Simulation summary

YTaBr8 (space group P2) by PET-OMat-S+D3(BJ) (machine-learned potential) => atomic volume 33 Å3/atom
AlIn2GaTe4 (space group #23) by DFT-r2SCAN => atomic volume 31 Å3/atom
Li2SnN2 (space group P-3m1) by DFT-PBEsol => atomic volume 10 Å3/atom
In2GaAlAs3P (space group #8) by DFT-PBEsol => atomic volume 25 Å3/atom